Computed values

* NiPtSe2 [P-3m1]: GGA-PBE formation energy per atom -0.14 eV per atom
* Mg2SSe [R-3m, No. 166]: GGA-PBEsol frequency of the lowest Γ-point optical mode (negative values denote imaginary frequencies) 136.2 cm-1